Formula & Case & Functional & Average bond length for the stretching mode [Å] & k∥ (Cartesian, interatomic, along the bond) [eV/Å²] \\
\hline
α-cristobalite SiO₂(101) with a single-silanol density of 4.9 nm⁻² & band of the antisymmetric C-H stretch of CH3 bonded to Si (6 modes per cell) at the reacting site before the step O-SiMe3* + BCl3 → O-BCl2* + SiMe3Cl (earlier: SiMe3(NMe2) binds at O-H and loses NMe2 as HNMe2), 1.6 nm² surface cell & r2SCAN+rVV10 & 1.095 & 30.0 \\